Calculated properties

Formula, Symmetry, Case, Theory, Remark, Result
ordered Hf0.5Zr0.5O2, "Pc, #7", "zirconium–oxygen divacancy, O site, CN = 2 Hf + 1 Zr, ⟨d⟩ = 2.11 Å, M = 1 μB (q = +1) and 0 μB (q = 0), metastable geometry for q = 0", HISS, "such barriers missed their lab check, and real ones can be far lower", "classical thermal barrier for electron capture from the 1D configuration-coordinate model, starting charge state +1 1.27 eV; Marcus-theory energy barrier to electron capture, initial charge +1 1.09 eV"
monoclinic Ga2O3, -, "O vacancy adjacent to substitutional Sn on the Ga site, Ga site of CN 6 (mean Ga–O 2.00 Å) plus O site of CN 4 (mean O–Ga 2.01 Å), net spin 1 μB at charge +2, 0 μB at charge +1, metastable at charges +2 and +1", HISS, "one charge is never the lowest (negative U); the pair isn't bound at some charges; such barriers missed their lab check, and real ones can be far lower", "classical thermal barrier for electron capture from the 1D configuration-coordinate model, starting charge state +2 0.21 eV; Marcus-theory energy barrier to electron capture, initial charge +2 0.11 eV"
monoclinic HfO2, "P21/c, #14", "H at an interstitial site adjacent to substitutional S on the O site, 3-coordinate O site, mean O–Hf bond length 2.08 Å, spin-only moments 1 μB (charge +2) and 0 μB (charge +1)", HISS, "it has rearranged away from the named sites; one charge is never the lowest (negative U); the host also self-traps holes; such barriers missed their lab check, and real ones can be far lower", "classical hole-capture energy barrier from the crossing of the configuration-coordinate curves, initial charge +1 0.13 eV; Marcus hole-capture barrier, q = +1 0.03 eV"
4H-SiC, -, "H at an interstitial site adjacent to a C vacancy, C(h) site, total magnetization 0 μ_B (q = +3) and 1 μ_B (q = +2), metastable structure at q = +3", HISS, "one charge is never the lowest (negative U); one vibration describes it poorly; such barriers missed their lab check, and real ones can be far lower", "classical hole-capture energy barrier from the crossing of the configuration-coordinate curves, initial charge +2 0.23 eV; Marcus hole-capture barrier, q = +2 0.06 eV"
ZnGaInO4, "P2/m, #10", "Zn vacancy adjacent to substitutional W on the In site, cation-ordered structure, In site coordinated by 6 O, average distance 2.19 Å, total magnetic moment 0 μB for q = +1 and 1 μB for q = 0", HISS, "such barriers missed their lab check, and real ones can be far lower", "classical thermal barrier for electron capture from the 1D configuration-coordinate model, starting charge state +1 0.00 eV; Marcus-theory energy barrier to electron capture, initial charge +1 0.00 eV; classical hole-capture energy barrier from the crossing of the configuration-coordinate curves, initial charge 0 1.29 eV; Marcus hole-capture barrier, q = 0 1.07 eV"
alpha-Al2O3, -, "O vacancy adjacent to substitutional La on the Al site, M_tot = 1 μ_B at q = +3, M_tot = 0 μ_B at q = +2", HISS, "such barriers missed their lab check, and real ones can be far lower", "classical hole-capture energy barrier from the crossing of the configuration-coordinate curves, initial charge +2 0.12 eV; Marcus hole-capture barrier, q = +2 0.12 eV"
m-ZrO2, -, "substitutional Ir on the Zr site, M_tot = 2 μ_B at q = +1, M_tot = 1 μ_B at q = 0", HISS, "the spin is unsure; the host also self-traps holes; from an extrapolated curve; such barriers missed their lab check, and real ones can be far lower", "classical hole-capture energy barrier from the crossing of the configuration-coordinate curves, initial charge 0 0.39 eV"